Simulation summary

scalar-relativistic r2SCAN predicts that an isolated system of one neutral chlorine atom and one neutral vanadium atom (lowest electronic state found, relative to the separate atoms) (remark: not checked against measurements) has an interaction energy at a separation of 0.5 Å of 831.6 eV, an interaction energy at a separation of 0.6 Å of 494.4 eV and an interaction energy at a separation of 0.7 Å of 304.3 eV.
scalar-relativistic MP2 gives an isolated system of one neutral strontium atom and one neutral thallium atom (lowest electronic state found, relative to the separate atoms) (remark: not checked against measurements; lacks spin-orbit coupling, which matters here) an interaction energy at a separation of 1.8 Å of 14.30 eV, an interaction energy at a separation of 2 Å of 7.301 eV, an interaction energy at a separation of 2.2 Å of 3.626 eV, an interaction energy at a separation of 2.4 Å of 1.706 eV, an interaction energy at a separation of 2.6 Å of 0.758 eV and an interaction energy at a separation of 2.8 Å of 0.355 eV.